Relaxed structures from a DFT study of an O vacancy near the interface of Al2O3 on In-terminated InP(001)

They can include metastable forms and reference structures, such as a clean host or a free molecule. Learned potentials proposed many of the starting structures, and made any amorphous part.

A periodic cell (Al58H2In56O97P48, charge +1, net moment 1 μB), relaxed in r2SCAN:
261
Lattice="11.8136 0 0 0 11.8136 0 0.3338 0.4991 31.6408" pbc="T T T"
In 0.525 0.116 0.083
In 8.979 3.06 0.149
O 7.926 10.83 0.08
In 2.777 3.339 0.236
In 11.459 6.363 0.194
In 6.095 0.015 0.434
In 2.969 9.069 0.979
In 8.94 9.251 0.976
P 4.532 4.792 1.529
P 7.415 1.778 1.694
P 10.284 4.659 1.685
P 1.554 1.727 1.813
P 1.362 7.423 1.837
P 7.312 7.502 1.767
P 10.668 10.801 1.879
P 4.557 10.637 2.03
In 5.898 3.292 3.128
In 8.974 0.329 3.217
In 11.83 3.211 3.181
In 3.064 6.079 3.22
In 8.842 6.097 3.257
In 0.07 9.122 3.331
In 2.981 0.341 3.382
In 5.976 9 3.382
P 4.548 1.794 4.73
P 10.376 1.798 4.749
P 1.547 4.63 4.683
P 7.377 4.647 4.735
P 10.365 7.591 4.705
P 7.509 10.584 4.681
P 4.418 7.591 4.783
P 1.565 10.577 4.798
In 6.005 0.242 6.17
In 11.846 0.265 6.197
In 3.009 3.196 6.216
In 8.883 3.219 6.233
In 0.075 6.135 6.166
In 5.943 6.134 6.233
In 8.932 9.097 6.201
In 3.01 9.109 6.282
P 1.53 1.718 7.681
P 7.438 1.71 7.699
P 4.469 4.666 7.704
P 10.397 4.688 7.673
P 1.512 7.612 7.693
P 7.432 7.636 7.673
P 4.518 10.603 7.684
P 10.391 10.581 7.676
In 8.924 6.168 9.148
In 3.009 0.245 9.159
In 8.921 0.233 9.168
In 5.956 3.193 9.168
In 11.861 3.195 9.155
In 2.997 6.144 9.168
In 5.965 9.107 9.168
In 11.851 9.1 9.159
P 4.474 1.727 10.642
P 10.401 1.708 10.643
P 1.503 4.69 10.638
P 7.446 4.688 10.62
P 4.493 7.604 10.634
P 1.507 10.586 10.627
P 7.444 10.572 10.645
P 10.394 7.62 10.652
In 5.984 0.268 12.101
In 2.983 3.214 12.09
In 8.931 3.219 12.087
In 5.985 6.149 12.133
In 2.963 9.064 12.056
In 8.907 9.083 12.118
In 11.856 0.228 12.152
In 11.857 6.145 12.153
P 4.461 10.545 13.465
P 1.496 1.782 13.587
P 7.459 1.772 13.565
P 10.393 4.648 13.632
P 4.48 4.659 13.578
P 1.516 7.642 13.626
P 7.49 7.588 13.64
P 10.345 10.556 13.619
In 3.029 0.246 14.898
In 2.999 6.118 15.044
In 5.977 9.167 14.956
In 8.907 0.297 15.064
In 5.937 3.178 15.066
In 11.761 9.031 15.116
In 11.835 3.193 15.169
In 8.942 6.076 15.166
P 4.625 1.474 16.447
P 4.608 7.582 16.443
P 1.413 10.736 16.365
P 7.265 10.763 16.462
P 7.418 4.575 16.639
P 1.558 4.698 16.589
P 10.39 1.653 16.657
P 10.476 7.452 16.738
In 2.963 9.11 17.446
In 8.792 9.113 17.538
In 3.032 2.933 17.654
In 6.313 6.427 17.966
In 0.317 0.429 18.155
In 8.821 2.991 18.164
In 6.02 0.342 18.44
In 0.44 6.159 18.438
O 1.475 7.941 18.358
O 7.294 8.089 18.634
O 1.494 2.017 18.786
O 7.727 1.419 19.151
O 4.42 3.299 19.166
H 9.573 4.038 19.32
O 2.643 10.143 19.31
O 8.568 10.255 19.349
O 3.334 5.973 19.671
Al 1.274 8.999 19.73
O 4.298 0.664 19.774
O 5.588 10.22 19.823
O 0.659 4.587 19.9
Al 7.099 9.29 19.927
Al 4.557 4.81 19.998
O 6.035 5.807 19.979
O 11.38 9.335 19.985
O 11.496 11.777 20.081
Al 1.085 2.913 20.233
Al 10.052 10.647 20.301
Al 3.939 10.826 20.324
O 11.648 6.926 20.623
Al 4.338 2.22 20.742
Al 7.904 1.434 20.952
O 11.37 2.462 21.013
Al 3.013 6.789 21.14
O 2.192 8.31 21.097
O 6.201 2.188 21.165
O 2.562 2.922 21.223
O 9.477 0.461 21.319
Al 0.38 5.482 21.383
O 7.072 8.229 21.422
Al 6.12 6.699 21.538
Al 10.901 8.32 21.483
O 4.706 4.026 21.606
O 9.498 9.513 21.567
O 8.471 3.065 21.735
Al 11.339 0.778 21.752
O 3.121 10.629 22
Al 10.209 3.247 22.14
O 2.043 5.626 22.135
O 4.462 6.898 22.141
O 7.254 11.962 22.143
Al 6.642 3.688 22.173
O 4.224 1.165 22.355
O 10.859 4.882 22.394
O 1.19 0.895 22.535
Al 3.031 4.071 22.581
O 6.852 5.478 22.608
Al 2.081 9.239 22.616
O 9.807 7.402 22.686
Al 8.387 8.583 22.659
O 0.261 9.038 22.677
Al 5.898 1.064 22.811
Al 8.903 11.563 22.99
Al 2.803 12.127 22.982
O 10.791 11.472 23.184
O 10.929 2.33 23.476
O 6.403 2.663 23.626
Al 10.193 5.994 23.655
O 1.605 3.68 23.764
O 2.82 8.105 23.787
O 8.501 10.021 23.822
Al 0.966 2.015 23.948
O 4.112 4.757 23.895
Al 3.789 6.579 23.986
Al 11.673 10.207 23.964
O 8.767 1.14 24.153
O 7.685 7.786 24.17
Al 7.147 6.1 24.306
O 1.665 10.314 24.258
O 8.86 5.2 24.462
O 2.729 1.169 24.553
O 11.704 6.287 24.586
O 6.12 12.169 24.607
Al 7.259 1.706 24.825
O 5.311 7 24.79
Al 1.176 5.049 24.858
Al 10.229 1.666 25.105
Al 8.777 8.9 25.195
Al 2.335 8.982 25.239
O 12.007 1.404 25.413
Al 5.006 4.411 25.364
O 6.708 4.793 25.434
O 2.563 5.972 25.392
O 10.754 9.532 25.357
O 9.593 7.427 25.796
Al 8.445 4.133 25.898
Al 11.425 7.589 25.908
O 10.154 3.328 26.005
Al 3.62 1.342 26.07
O 4.58 2.876 26.138
Al 5.36 8.228 26.061
Al 6.034 11.234 26.123
O 7.751 2.505 26.258
O 3.671 8.782 26.35
O 1.04 4.233 26.446
O 1.182 8.321 26.38
O 9.658 0.474 26.485
O 8.484 9.689 26.773
O 4.515 11.79 26.774
Al 10.197 10.569 26.923
Al 0.706 0.951 26.994
O 4.481 5.276 26.951
Al 2.603 5.07 27.135
O 6.542 7.474 27.173
O 12.009 11.136 27.198
O 2.342 1.41 27.324
Al 11.399 3.583 27.253
O 11.155 6.399 27.257
Al 9.399 6.539 27.301
O 6.903 12.089 27.43
O 8.604 5.011 27.464
Al 8.38 1.305 27.609
Al 2.567 8.07 27.746
Al 4.787 3.615 27.9
O 11.491 1.967 28.037
O 1.926 6.408 28.12
Al 5.542 6.312 28.205
Al 7.603 8.813 28.161
O 3.054 3.777 28.363
O 10.734 9.444 28.396
O 6 9.678 28.43
O 4.149 7.521 28.474
O 4.866 2.053 28.648
O 6.119 4.625 28.637
O 8.832 7.467 28.612
Al 5.344 12.144 28.562
Al 0.309 6.079 28.664
O 8.49 2.652 28.806
O 1.966 9.5 28.833
Al 0.373 10.341 28.75
Al 7.837 4.24 28.935
O 11.678 4.382 28.854
Al 3.037 1.907 28.954
O 9.216 12.101 29.014
O 3.649 11.932 29.344
Al 10.661 1.201 29.433
Al 5.155 8.565 29.49
Al 9.944 8.419 29.663
O 8.373 9.53 29.663
O 6.148 7.132 29.846
O 11.451 7.134 29.816
O 11.798 11.683 29.878
Al 2.987 10.484 29.961
Al 8.038 11.199 29.979
O 6.417 11.956 30.021
O 1.716 2.123 30.151
Al 0.561 3.466 30.224
O 8.107 4.857 30.612
O 10.897 2.458 30.741
O 4.169 9.361 30.658
H 4.262 3.014 30.852
O 1.287 4.747 31.183
O 10.312 8.489 31.402
O 2.095 10.796 31.428
In 6.785 6.266 31.611

A periodic cell (Al58H2In56O97P48, charge +2), relaxed in r2SCAN:
261
Lattice="11.8136 0 0 0 11.8136 0 0.3338 0.4991 31.6408" pbc="T T T"
O 7.862 10.8 0.046
In 11.332 6.541 0.086
In 0.482 0.22 0.169
In 8.965 3.131 0.168
In 2.757 3.434 0.226
In 6.481 5.804 0.158
In 6.078 0.017 0.513
In 8.941 9.328 0.993
In 2.849 9.17 1.153
P 4.515 4.812 1.582
P 10.279 4.773 1.642
P 7.412 1.816 1.703
P 1.563 1.827 1.829
P 1.252 7.45 1.845
P 7.354 7.574 1.842
P 10.647 10.861 1.926
P 4.529 10.689 2.116
In 5.888 3.307 3.168
In 11.809 3.304 3.171
In 3.014 6.123 3.225
In 8.954 0.389 3.262
In 8.86 6.133 3.31
In 2.955 0.417 3.427
In 5.963 9.046 3.439
In 11.837 9.156 3.382
P 10.381 1.862 4.746
P 1.528 4.674 4.703
P 7.375 4.672 4.747
P 7.505 10.627 4.713
P 4.54 1.834 4.772
P 4.393 7.614 4.787
P 10.35 7.625 4.762
P 1.549 10.616 4.806
In 5.993 0.269 6.201
In 11.834 0.307 6.202
In 2.994 3.238 6.237
In 0.07 6.167 6.204
In 5.928 6.156 6.236
In 8.913 9.132 6.239
In 8.879 3.248 6.252
In 2.997 9.142 6.289
P 1.528 1.738 7.685
P 7.443 1.73 7.709
P 4.47 4.688 7.713
P 10.396 4.705 7.688
P 1.52 7.638 7.707
P 7.418 7.649 7.678
P 4.513 10.616 7.693
P 10.394 10.611 7.681
In 8.921 0.247 9.175
In 3.005 0.258 9.16
In 5.956 3.207 9.171
In 11.859 3.205 9.161
In 3 6.16 9.175
In 8.916 6.182 9.15
In 5.957 9.115 9.174
In 11.85 9.12 9.161
P 4.482 1.727 10.634
P 10.411 1.709 10.642
P 1.514 4.691 10.631
P 7.452 4.692 10.619
P 4.504 7.604 10.639
P 10.4 7.626 10.642
P 1.515 10.591 10.625
P 7.453 10.569 10.638
In 2.969 9.06 12.045
In 11.862 0.223 12.145
In 5.992 0.263 12.084
In 2.991 3.209 12.078
In 8.939 3.216 12.073
In 5.995 6.145 12.132
In 11.862 6.141 12.133
In 8.913 9.078 12.108
P 4.481 10.528 13.444
P 7.477 1.754 13.542
P 1.514 1.766 13.572
P 4.496 4.641 13.564
P 10.413 4.631 13.611
P 1.529 7.624 13.603
P 7.513 7.572 13.633
P 10.359 10.54 13.607
In 5.994 9.151 14.933
In 3.045 12.034 14.866
In 8.922 0.283 15.04
In 5.955 3.151 15.035
In 3.009 6.097 15.015
In 11.849 3.17 15.143
In 8.965 6.046 15.143
In 11.776 9.003 15.085
P 1.438 10.696 16.331
P 4.653 1.436 16.41
P 4.625 7.552 16.401
P 7.292 10.739 16.44
P 10.415 1.626 16.634
P 7.451 4.526 16.607
P 1.586 4.657 16.561
P 10.513 7.411 16.713
In 2.988 9.076 17.408
In 8.824 9.072 17.476
In 3.06 2.889 17.611
In 6.326 6.376 17.897
In 0.349 0.389 18.101
In 8.848 2.951 18.141
O 1.531 7.877 18.344
In 6.043 0.314 18.399
In 0.476 6.107 18.396
O 7.307 8.044 18.542
O 1.523 1.972 18.748
O 7.772 1.356 19.121
O 4.452 3.205 19.135
H 9.595 3.981 19.32
O 2.676 10.097 19.283
O 8.621 10.17 19.323
O 3.384 5.87 19.604
Al 1.327 8.945 19.705
O 4.332 0.599 19.755
Al 7.125 9.227 19.845
O 5.62 10.156 19.792
O 0.701 4.535 19.89
Al 4.616 4.718 19.948
O 6.083 5.729 19.915
O 11.434 9.277 19.965
O 11.556 11.716 20.04
Al 1.121 2.856 20.196
Al 10.104 10.588 20.256
Al 3.98 10.764 20.295
O 11.722 6.885 20.632
Al 4.377 2.139 20.721
Al 7.957 1.35 20.918
O 11.432 2.392 21.02
Al 3.073 6.721 21.043
O 6.244 2.083 21.13
O 2.276 8.251 21.059
O 2.582 2.831 21.208
O 9.531 0.397 21.281
O 7.149 8.148 21.319
Al 0.436 5.43 21.366
Al 6.197 6.62 21.462
Al 10.973 8.287 21.467
O 4.749 3.931 21.557
O 9.579 9.497 21.57
Al 11.407 0.694 21.699
O 8.52 2.983 21.714
O 3.185 10.576 21.978
Al 10.255 3.176 22.119
Al 6.671 3.578 22.113
O 2.121 5.587 22.113
O 4.524 6.817 22.065
O 7.319 11.888 22.138
O 4.275 1.089 22.365
O 10.906 4.824 22.379
Al 3.034 3.968 22.544
O 6.907 5.359 22.523
O 1.236 0.823 22.574
O 9.834 7.347 22.626
Al 8.443 8.514 22.568
Al 2.186 9.173 22.584
O 0.358 8.996 22.653
Al 5.954 0.976 22.797
Al 8.968 11.477 22.953
Al 2.859 12.051 23.025
O 10.853 11.42 23.139
O 10.958 2.323 23.503
O 6.471 2.57 23.584
Al 10.23 5.956 23.591
O 1.572 3.672 23.746
O 4.091 4.627 23.829
Al 3.763 6.443 23.791
O 2.883 8.019 23.763
O 8.49 9.93 23.775
Al 0.988 1.992 23.94
Al 11.821 10.212 23.895
O 7.522 7.669 23.962
O 8.852 1.038 24.158
Al 7.183 5.955 24.198
O 1.815 10.255 24.231
O 8.909 5.262 24.515
O 2.812 1.162 24.578
O 11.656 6.351 24.595
O 5.264 6.663 24.744
O 6.236 12.085 24.662
Al 7.344 1.649 24.783
Al 1.121 5.053 24.843
Al 10.271 1.655 25.103
Al 8.15 8.865 25.113
Al 2.368 8.852 25.24
Al 5.001 4.527 25.326
O 2.567 5.903 25.34
O 12.05 1.378 25.427
O 6.744 4.71 25.394
O 11.001 9.643 25.361
Al 8.451 4.117 25.93
O 9.369 7.816 25.86
Al 11.315 7.774 25.866
O 10.147 3.315 26.016
Al 3.746 1.365 26.08
O 7.807 2.442 26.232
O 4.617 3.003 26.171
Al 6.249 11.243 26.246
Al 4.909 7.294 26.325
O 0.979 4.267 26.448
O 1.155 8.332 26.398
O 3.642 8.519 26.417
O 7.207 9.682 26.36
O 9.742 12.229 26.522
Al 10.651 10.711 26.767
O 4.649 11.786 26.782
Al 0.84 1.067 27.016
O 4.458 5.553 26.958
Al 2.545 5.102 27.125
O 10.977 6.538 27.162
Al 9.224 6.691 27.227
O 2.463 1.516 27.317
Al 11.357 3.611 27.273
O 0.478 11.223 27.28
O 8.53 5.111 27.435
O 6.304 7.382 27.387
O 6.99 12.101 27.613
Al 8.425 1.367 27.673
Al 4.811 3.597 27.919
Al 2.47 8.082 27.857
O 11.538 2.006 28.044
O 1.804 6.421 28.078
Al 7.224 8.895 28.12
O 10.714 9.605 28.248
O 3.108 3.882 28.338
O 8.634 7.625 28.523
O 4.854 2.037 28.645
Al 11.964 6.172 28.558
Al 5.442 6.314 28.593
Al 5.309 12.091 28.63
O 8.494 2.801 28.746
O 6.057 4.638 28.718
O 3.995 7.481 28.732
O 5.724 9.756 28.666
O 11.593 4.468 28.836
Al 0.38 10.399 28.841
Al 3.055 1.937 29
Al 7.824 4.353 28.956
O 1.922 9.5 28.959
O 9.226 0.491 29.13
O 8.274 9.756 29.343
O 3.587 11.948 29.377
Al 10.727 1.277 29.486
Al 9.774 8.623 29.49
O 11.336 7.268 29.698
Al 4.99 8.585 29.715
Al 7.979 11.351 29.937
O 11.79 11.727 29.943
O 1.685 2.21 30.111
O 6.043 7.185 30.084
Al 2.935 10.534 30.087
O 6.355 12.073 30.104
Al 0.552 3.574 30.212
O 8.088 4.953 30.634
O 10.913 2.554 30.759
H 4.198 3.105 30.794
O 4.043 9.401 30.867
O 1.286 4.839 31.161
O 10.194 8.69 31.217
O 2.038 10.902 31.531

A periodic cell (Al58H2In56O97P48), relaxed in r2SCAN:
261
Lattice="11.8136 0 0 0 11.8136 0 0.3338 0.4991 31.6408" pbc="T T T"
In 0.51 0.121 0.05
In 8.982 3.032 0.137
O 7.868 10.809 0.06
In 2.766 3.3 0.214
In 11.488 6.31 0.184
In 6.062 0.036 0.376
In 8.911 9.225 0.901
In 2.943 9.081 0.991
P 4.52 4.764 1.525
P 7.404 1.761 1.684
P 10.278 4.637 1.687
P 1.539 1.709 1.81
P 1.355 7.413 1.843
P 7.302 7.48 1.753
P 10.638 10.778 1.841
P 4.555 10.648 2.017
In 5.894 3.278 3.119
In 8.962 0.306 3.192
In 11.822 3.197 3.176
In 3.066 6.071 3.208
In 8.838 6.092 3.241
In 0.042 9.117 3.306
In 2.975 0.332 3.373
In 5.973 8.996 3.352
P 4.538 1.788 4.73
P 10.362 1.779 4.739
P 1.542 4.625 4.678
P 7.372 4.641 4.729
P 10.355 7.585 4.703
P 7.499 10.574 4.677
P 4.418 7.591 4.772
P 1.548 10.567 4.785
In 5.997 0.235 6.162
In 11.839 0.258 6.187
In 3.003 3.194 6.211
In 8.878 3.21 6.221
In 0.07 6.131 6.157
In 5.94 6.133 6.221
In 8.924 9.093 6.195
In 3 9.105 6.265
P 1.522 1.715 7.678
P 7.431 1.707 7.696
P 4.465 4.667 7.701
P 10.391 4.683 7.667
P 1.507 7.61 7.69
P 7.425 7.633 7.673
P 4.508 10.599 7.679
P 10.383 10.578 7.676
In 8.921 6.166 9.144
In 3.004 0.245 9.156
In 8.916 0.234 9.166
In 5.952 3.194 9.164
In 11.856 3.195 9.152
In 2.993 6.145 9.165
In 5.958 9.107 9.165
In 11.847 9.099 9.157
P 4.469 1.729 10.641
P 10.396 1.711 10.644
P 1.498 4.693 10.638
P 7.442 4.69 10.622
P 4.488 7.607 10.636
P 1.503 10.588 10.628
P 7.438 10.574 10.646
P 10.39 7.621 10.652
In 5.98 0.274 12.104
In 2.98 3.219 12.092
In 8.93 3.224 12.092
In 5.983 6.154 12.136
In 2.961 9.069 12.061
In 8.904 9.088 12.12
In 11.854 0.233 12.155
In 11.854 6.149 12.158
P 4.457 10.552 13.472
P 1.492 1.79 13.591
P 7.456 1.779 13.57
P 4.476 4.666 13.581
P 10.39 4.654 13.64
P 1.512 7.649 13.63
P 7.488 7.594 13.643
P 10.343 10.562 13.622
In 3.027 0.258 14.907
In 5.98 9.178 14.964
In 8.907 0.308 15.072
In 5.934 3.188 15.075
In 2.998 6.127 15.053
In 11.761 9.041 15.127
In 11.835 3.201 15.184
In 8.943 6.087 15.178
P 4.607 7.595 16.447
P 1.409 10.751 16.373
P 4.626 1.482 16.454
P 7.268 10.773 16.468
P 7.416 4.587 16.646
P 1.558 4.711 16.599
P 10.39 1.66 16.668
P 10.48 7.462 16.747
In 2.966 9.128 17.455
In 8.801 9.129 17.554
In 3.033 2.942 17.667
In 6.312 6.443 17.979
In 0.313 0.434 18.184
In 8.82 2.999 18.18
O 1.475 7.965 18.36
In 6.025 0.35 18.462
In 0.46 6.175 18.466
O 7.293 8.111 18.634
O 1.488 2.031 18.787
O 7.737 1.424 19.16
O 4.422 3.32 19.166
H 9.578 4.067 19.31
O 2.648 10.161 19.313
O 8.575 10.271 19.357
O 3.324 5.99 19.676
Al 1.279 9.016 19.743
O 4.296 0.683 19.768
O 5.595 10.242 19.821
O 0.651 4.595 19.905
Al 7.106 9.306 19.941
Al 4.55 4.828 20.009
O 6.03 5.825 19.98
O 11.382 9.351 19.985
O 11.496 11.796 20.107
Al 1.079 2.92 20.243
Al 10.056 10.668 20.324
Al 3.942 10.846 20.334
O 11.658 6.936 20.616
Al 4.341 2.238 20.753
Al 7.901 1.441 20.969
O 11.36 2.477 21.008
O 2.198 8.325 21.103
O 6.203 2.204 21.161
O 2.557 2.937 21.223
Al 3.013 6.801 21.156
O 9.475 0.467 21.341
Al 0.373 5.49 21.394
O 7.082 8.24 21.422
Al 6.124 6.711 21.549
Al 10.907 8.331 21.487
O 4.697 4.034 21.606
O 9.502 9.523 21.572
O 8.474 3.074 21.732
Al 11.324 0.809 21.803
O 3.128 10.638 22
Al 10.205 3.26 22.145
O 2.035 5.635 22.131
O 4.467 6.908 22.139
O 7.245 11.963 22.137
Al 6.648 3.692 22.187
O 4.219 1.175 22.341
O 10.857 4.89 22.406
O 1.194 0.901 22.54
Al 3.023 4.087 22.589
O 6.849 5.481 22.607
Al 2.091 9.247 22.635
O 9.815 7.4 22.663
Al 8.402 8.585 22.67
O 0.269 9.051 22.675
Al 5.889 1.063 22.831
Al 8.89 11.563 23.013
Al 2.807 12.132 22.986
O 10.786 11.469 23.213
O 10.921 2.289 23.447
O 6.41 2.67 23.63
Al 10.179 6.013 23.67
O 1.589 3.694 23.762
O 2.83 8.106 23.792
O 8.513 10.016 23.839
O 4.114 4.769 23.893
Al 0.985 2.018 23.96
Al 3.812 6.596 24.025
Al 11.685 10.205 23.981
O 7.691 7.775 24.146
O 8.733 1.134 24.172
Al 7.105 6.114 24.319
O 1.685 10.311 24.262
O 2.726 1.191 24.547
O 8.849 5.197 24.453
O 11.697 6.311 24.583
O 6.048 12.191 24.574
O 5.351 7.003 24.79
Al 7.209 1.682 24.863
Al 1.163 5.069 24.859
Al 10.219 1.641 25.101
Al 8.687 8.902 25.236
Al 2.358 8.974 25.263
O 12.006 1.411 25.412
Al 5.004 4.419 25.363
O 6.707 4.785 25.438
O 2.563 5.968 25.389
O 10.794 9.516 25.375
O 9.569 7.433 25.781
Al 8.441 4.122 25.88
Al 11.409 7.641 25.904
Al 5.473 8.425 25.946
O 10.153 3.315 25.975
Al 5.969 11.067 26.016
Al 3.636 1.337 26.064
O 4.575 2.885 26.128
O 7.743 2.502 26.27
O 1.03 4.239 26.44
O 1.185 8.324 26.387
O 3.68 8.711 26.37
O 9.676 0.457 26.48
O 8.558 9.665 26.845
O 4.509 11.786 26.759
O 4.477 5.281 26.946
Al 10.219 10.545 26.939
Al 0.707 0.954 26.994
Al 2.607 5.068 27.125
Al 11.386 3.579 27.234
O 11.149 6.42 27.238
O 6.54 7.527 27.178
O 12.023 11.139 27.208
O 2.344 1.416 27.315
Al 9.392 6.54 27.287
O 6.888 12.039 27.341
O 8.626 4.993 27.45
Al 8.354 1.256 27.584
Al 2.61 8.06 27.752
Al 4.792 3.624 27.891
O 11.49 1.971 28.035
O 1.937 6.402 28.11
Al 5.544 6.344 28.161
Al 7.619 8.794 28.206
O 3.057 3.777 28.363
O 10.789 9.413 28.412
Al 5.36 12.136 28.482
O 4.873 2.053 28.62
O 6.135 4.632 28.606
Al 0.314 6.081 28.626
O 8.853 7.435 28.633
O 4.15 7.512 28.555
O 6.084 9.689 28.634
O 8.523 2.621 28.791
O 11.673 4.385 28.835
O 1.993 9.502 28.843
Al 0.403 10.34 28.756
Al 3.054 1.895 28.938
Al 7.846 4.211 28.907
O 9.195 12.057 28.991
O 3.669 11.93 29.337
Al 10.617 1.199 29.404
Al 5.175 8.537 29.562
Al 9.988 8.386 29.668
O 8.454 9.496 29.716
O 11.48 7.106 29.817
O 6.176 7.101 29.865
Al 7.999 11.155 29.945
O 11.78 11.694 29.869
Al 3.016 10.482 29.962
O 6.432 12.027 29.972
O 1.734 2.127 30.148
Al 0.558 3.456 30.191
O 8.108 4.809 30.601
O 10.896 2.445 30.727
O 4.165 9.35 30.709
H 4.292 2.976 30.873
O 1.276 4.722 31.186
O 10.347 8.433 31.423
O 2.097 10.811 31.418
In 6.789 6.214 31.601
